Simulation summary

TiNbCP (space group P-3m1) by r²SCAN → first-neighbor distance r(Ti–C) 2.20 Å, first-neighbor distance r(Nb–C) 2.21 Å, first-neighbor distance r(Ti–P) 2.52 Å
orthorhombic Sr₂Pd₃Sb₃ (space group Immm, no. 71) by r2SCAN+rVV10 → first-neighbor distance r(Pd–Sb) 2.57 Å, first-neighbor distance r(Sr–Sb) 3.41 Å, first-neighbor distance r(Sr–Pd) 3.42 Å
monoclinic Ba₅Zn₅Ga₂ (space group C2/m, no. 12) by r²SCAN → first-neighbor distance r(Zn–Ga) 2.50 Å, first-neighbor distance r(Ba–Zn) 3.40 Å, first-neighbor distance r(Ba–Ga) 3.42 Å
cubic Ba₂TiNbO₆ (space group Fm3̄m, no. 225) by r2SCAN+U → first-neighbor distance r(Ti–O) 2.02 Å, first-neighbor distance r(Nb–O) 2.03 Å, first-neighbor distance r(Ba–O) 2.86 Å